Calculated properties

| crystal | space group | case | theory | result |
|---|---|---|---|---|
| monoclinic Ga$_2$GeSiO$_7$ | Cm | - | optB88-vdW | electron effective mass 0.33 m_e |
| tetragonal TaP | I4$_1$md | +3.38% shear strain between [100] and [001] | r²SCAN | energy relative to the unstrained cell 6.279 meV/atom; shear stress 3.898 GPa |